{"formula": "Cs6AsBr2Cl", "sg": "P2_1/c", "xc": "r2SCAN+rVV10", "theoretical bandgap [eV]": 0.38}
{"formula": "rhombohedral aluminum carbide", "sg": "R-3m", "measured": "band gap 3.0 eV (approximate value)", "xc": "hybrid DFT (HSE06)", "theoretical bandgap [eV]": 2.16}